Calculated properties

Compound	Space group	Method	Result
ZnWN₂	P6₃/mmc	HSE06	elastic stiffness c13 130.8 GPa; elastic stiffness c33 532.1 GPa; elastic stiffness c44 72.88 GPa; polycrystalline Poisson's ratio ν (Hill average) 0.302; polycrystalline P-wave velocity 6.372 km s⁻¹; speed of sound (shear waves, polycrystal) 3.395 km s⁻¹
CaTlInPbCl6	R3	SCAN	conduction-band effective mass 1.22 mₑ